We ran r²SCAN+rVV10 on a single iridium atom on the (0001) face of ruthenium and found that its nearest-neighbor Ru distance at the lowest-energy site is 2.41 angstrom, its Δz from the clean surface's topmost atom, at the most stable binding site is 1.76 angstrom, its net atomic charge from Bader analysis at the most stable site is -0.35 e, its unsigned Hirshfeld spin moment of the adatom in its ground-state adsorption site is 0.00 μB and its hcp−fcc hollow-site energy difference is -0.394 eV.